First-principles data

t-ZrO2:Gd (P42/nmc) with 6.25% Gd on the cation sublattice and 1.56% charge-compensating V_O on the O sublattice, in-plane cell vectors of the polar phase's (111) plane scaled by +3% biaxial strain, own orientation of lowest energy, one special quasi-random Zr30Gd2O63 cell
functional: r2SCAN+rVV10
remark: the tetragonal cell is distorted, and is tetragonal only on average
average Born effective charge of Gd: 4.07 e
average Born effective charge of Zr: 5.33 e
average Born effective charge of O: -2.66 e

Pca2₁ Hf0.5Zr0.5O2 with 6.25% Gd on cation sites, compensated by vacancies on 1.56% of O sites, (111) epitaxial film, +2% biaxial strain, alloy modeled by one Hf15Zr15Gd2O63 SQS
functional: r2SCAN+rVV10
average Born effective charge of Gd: 4.02 e
average Born effective charge of Hf: 5.22 e
average Born effective charge of Zr: 5.29 e
average Born effective charge of O: -2.63 e